Calculated properties

rev-vdW-DF2 predicts that the band of the C-C stretch of CH2 bonded to C and Si (mixed with the C-C stretch of CH3 bonded to C; one mode per cell) at the reacting site after the step O-H* + Si(nPr)(OMe)3 → O-Si(nPr)(OMe)2* + MeOH on alpha-cristobalite SiO2 (101) surface carrying 4.9 × 10¹⁴ single silanols/cm² (1.6 nm² supercell) (remark: the product may have lower forms) has an average bond length for the stretching mode of 1.542 Å.
rev-vdW-DF2 + harmonic transition-state theory gives inward diffusion of S at the Si/Ti-terminated Ti5Si3(0001) surface (2.1 S atoms/nm², from its most stable site up to 2.15 Å deep to that 2.15 to 4.3 Å deep) (remark: not checked against measurements) a decimal logarithm of the rate constant k in reciprocal seconds at 200 °C of -25.1, a decimal logarithm of the rate constant k in reciprocal seconds at 300 °C of -18.5 and a decimal logarithm of the rate constant k in reciprocal seconds at 400 °C of -13.8.
PBEsol on r2SCAN+rVV10 geometries gives a freestanding (-111)-oriented monoclinic ZrO2 (P21/c) thin film with a thickness of 6 cation layers (2 H2O adsorbed per face, 2 Y for Zr and 1 O vacancy per 44 Å² cell, dopants in the outermost cation layer) (remark: not checked against measurements; sensitive to the arrangement of H) a doping-induced change in the vacuum level difference (dopant-side surface minus opposite surface) of -1.40 eV.
PBEsol predicts that one cobalt adatom on a 1×1 commensurate iridium overlayer two atomic layers thick on Rh(111) (remark: the added element's arrangement is assumed) has a closest Ir separation at the diffusion saddle point (lowest-barrier hop) of 2.31 Å, a zTS − z_top(clean) for the lowest-barrier hop of 1.84 Å, a Bader charge at the transition state for the most favourable hop of 0.39 e and an abs(ms) of the adatom from Hirshfeld partitioning, saddle point of the lowest-barrier hop of 1.98 Bohr magnetons.
r2SCAN gives the 14 non-hydroxyl O atoms (those within 4 Å of the defect) at two interstitial H from a split H2 (charge 0; as one H on metal and a hydroxyl; the metals nearest to either H are Zn at 1.7 Å, Zn at 1.8 Å, Zn at 2.2 Å, In at 2.6 Å and In at 2.8 Å) in amorphous In-Ga-Zn-O (In:Ga:Zn = 2:1:3) (remark: not checked against measurements; a learned potential made the glass) a mean initial-state ΔEB(O 1s) relative to the same atoms with no defect of -0.02 eV.
r2SCAN with a full core hole predicts that an O atom (neighbours Zn at 1.96 Å (which has 4 O), Zn at 1.98 Å (4 O), In at 2.14 Å (5 O), In at 2.46 Å (5 O); 3.73 Å from the defect) at an O vacancy (charge +2; the missing O was bonded to 5 Zn; nearest metals Zn at 2.0 Å, Zn at 2.1 Å, Zn at 2.1 Å, Zn at 2.5 Å and Zn at 2.5 Å) in amorphous oxide of In and Zn in the atomic ratio 1:2 (broadening width 1 eV, energies corrected to reproduce the experimental peak in ZnO) (remark: not checked against measurements; a learned potential made the glass; includes a lasting rearrangement of the glass) has a X-ray absorption cross-section σ at O K-edge peak 1 of 2 of 0.82 Mb and a X-ray absorption cross-section σ at the 2nd of 2 O K-edge peaks of 0.90 Mb.
r2SCAN with semicore states gives an O atom (bonded to 1 In and 2 Ga at 1.85 to 2.08 Å) in amorphous In-Ga oxide (In:Ga = 1:1) (defect-free, quenched sample 6) (remark: such values missed their lab check; a learned potential made the glass) an oxygen-17 quadrupolar coupling C_Q of 4.97 MHz.
rev-vdW-DF2 gives the band of the antisymmetric deformation of CH3 bonded to N (4 modes per cell) at the reacting site before the step O-H* + O-SiMe2(NMe2)* → (O)2SiMe2* + HNMe2 (earlier: SiMe2(NMe2)2 binds at O-H and loses NMe2 as HNMe2) on a-InGaZnO4 with 6.9 surface OH sites per nm² (1.2 nm² supercell) (remark: such values missed their lab check in r2SCAN+rVV10; one small patch, and a learned potential made the glass) an ω_harm (intensity-weighted mean) of 1440 cm⁻¹.
optB86b-vdW gives the AbbA BaC-stacked ZrSSe/GaSe heterobilayer with ZrSSe on top, ordered S-Zr-Se from the bottom (registry given bottom first, anions in caps, strained to a shared lattice constant a) (remark: not checked against measurements) a vacuum-aligned VBM (upper-side vacuum) of -6.012 eV and a conduction band minimum relative to the top vacuum level of -5.326 eV.
harmonic transition-state theory on optB88-vdW//rev-vdW-DF2 predicts that the surface reaction CH2N_ads → HCN_ads + H_ads on single-crystal Pt(111) (remark: the same calculation in rev-vdW-DF2 missed its lab check on barriers) has a lg(k_fwd/s⁻¹) at 200 °C of 2.0, a lg(k_fwd/s⁻¹) at 300 °C of 4.0, a lg(k_fwd/s⁻¹) at 400 °C of 5.5 and a 300 °C reverse rate constant per site at unit coverages, log10(k/s⁻¹) of 3.1.
HISS gives a Ge dangling bond (backed by two Ge and one O) near the interface of HfO2 on Ge(001) (0.4 Å into the Ge from interface 2, the lower (001) face of Ge against HfO2, total charge 0, reaction: among the atoms of Ge-H + HF, a step that breaks Ge-H, O-Hf, Hf-O, O-H and Hf-F and forms Ge-F, Hf-O and H-H) (remark: one path at one site in one model; an end point may not be fully relaxed; may include a change elsewhere in the stack; the path dips below its start; not checked against measurements) a ΔE_rxn of 1.25 eV.
rev-vdW-DF2 gives Ti(C6H6)2 adsorbed on Si-terminated C54-TiSi2(111) precovered with 7.7 CH3 per nm² (1.82 nm² cell) (remark: the surface itself rearranges) a net Bader charge of the adsorbate of 0.06 e, a work function shift upon adsorption of -0.26 eV and a top harmonic vibrational frequency of the adsorbed species of 3126 cm⁻¹.
HSE06 ΔSCF on r2SCAN+rVV10 geometries gives a surface O atom (bonded to 2 H and Ge; donating an H bond to Cl, donating an H bond to O; 0.1 Å below the adsorbate-free surface's top heavy atom) beside reacted Cl2 (split into Cl (on Ge) and Cl (with no bond to the surface)) on Ge(100)-(2×1):H,OH with one of each on every dimer and all OH along the same edge of the row (surface coverage 0.78 nm⁻²) (remark: other products may be lower) an O 1s core-level binding energy (CLBE, from the surface's pre-adsorption vacuum level, aligned to one measured peak) of 538.24 eV.
harmonic transition-state theory on RPBE//rev-vdW-DF2 predicts that the reaction Co(CH3N(CH2)CH2CH2N(CH3)CH3)* → Co* + CH3N(CH2)CH2CH2N(CH3)CH3* on Al/Co-terminated CoAl(110) precovered with 4.4 AlCl per nm² (0.91 nm² surface supercell) (remark: a lower path may have been missed; DFT didn't follow the whole path) has a lg(k_fwd/s⁻¹) at 200 °C of -1.4, a lg(k_fwd/s⁻¹) at 300 °C of 1.1, a lg(k_fwd/s⁻¹) at 400 °C of 2.8 and a 300 °C reverse rate constant per site at unit coverages, log10(k/s⁻¹) of 0.2.
r2SCAN+rVV10 gives a near-interface Si dangling bond with three C back-bonds at Al2O3/4H-SiC(0001) (0.8 Å into the 4H-SiC from interface 1, the Si face, (0001), of 4H-SiC against Al2O3, total charge 0, reaction: Si• + HCl → Si-Cl + H) (remark: one path at one site in one model; a doubtful saddle; no saddle lies above both ends; the path dips below its end; not checked against measurements) a backward barrier of 0.78 eV.
HSE06 gives the Ga–Y complex (Ga_Al–Y_Al) in alpha-Al2O3 (space group R-3c) (charge -1, spin 1/2, about C1 symmetry, nucleus: Al with 6 O at 1.70 to 2.05 Å, 3.82 Å from the atom with the most spin) (remark: this charge is never the stable one; the isotropic part lacks core polarization) a principal ²⁷Al hyperfine coupling of smallest magnitude of 23.6 MHz, an intermediate-magnitude principal value of the ²⁷Al hyperfine tensor of 24.0 MHz and a largest-magnitude principal component of A(²⁷Al) of 28.0 MHz.